First-principles data

[PET-OMAD-S (machine-learned potential)] rhombohedral In5N2As3 (R3m, no. 160): G_VRH = 25.00 GPa, modulus of elasticity (Hill average) = 67.01 GPa, C11 = 103.6 GPa, C12 = 50.25 GPa, C13 = 46.39 GPa, C33 = 138.6 GPa
[PET-OMat-S (machine-learned potential)] rhombohedral Ni6Al2In7 (R3, no. 146): G_VRH = 49.21 GPa, modulus of elasticity (Hill average) = 126.8 GPa, Γ-point frequency of the computational cell's topmost phonon branch = 294.1 cm^-1, ΔE_mix vs. P-3m1 Ni2In3 and P-3m1 Ni2Al3 = 44.20 meV atom⁻¹, Poisson's ratio from the Hill-averaged bulk and shear moduli = 0.289, polycrystalline longitudinal sound velocity = 4.620 km s⁻¹